Simulation summary

Within HSE06@PBE, a neutral S vacancy (site 1 of 6) in a sheet of As2S3 (20-atom cell) is found to have a calculated widest gap near the Fermi level of 2.943 eV and a calculated gap between filled and empty levels of 2.943 eV.

Mo incorporated on the Zr sublattice (MoZr) in ordered Hf0.5Zr0.5N in R-3m (1 out of 7) was studied in PET-OMAD-S (machine-learned potential), where its substitution energy equals 3.46 eV.

Ru3Al(010) in Immm (film thickness 8.6 Å) was studied in optB88-vdW, where its density of states within about 0.2 eV of the Fermi level equals 1.078 states/eV per atom.

Within r²SCAN, ordered Mo0.5W0.5O2Cl2 in Pm (remark: doubtful: it includes the strain energy of another functional's geometry) is found to have a formation energy of -1.71 eV/atom.

Within LDA, HfZrSe4 in P21/m is found to have a calculated gap between filled and empty levels of 0.038 eV.

Within r2SCAN+D3(BJ), ordered GaTe0.25Se0.25S0.5 in Cm is found to have a volume of 24.4 Å³/atom.

Ni3Ga2Sb2 in C2/m was studied in MACE-MPA-0 (machine-learned potential), where its volume equals 17.2 Å³/atom.

δ′-NbN(10-10) (film thickness 12.9 Å) was studied in optB86b-vdW (remark: doubtful: it includes the strain energy of another functional's geometry), where its surface energy equals 2.72 J/m2.